Crystal & Case & Theory & C-S bond distance at the defect in the 64-site cell with one k-point [Å] \\
\hline
Si & C–S complex (C_i–S_Si), q = +1, point group Cs & RPBE at r²SCAN's lattice & 1.745 \\